Simulation summary

Crystal, Symmetry, Method, Remark, Calculated surface E_g with a semi-local functional [eV]
Be3N4W, P-43m, a search for surface states (r²SCAN), may differ on a face or cut of like energy; a learned potential puts a cut that couldn't be used 0.51 J/m² lower, 2.53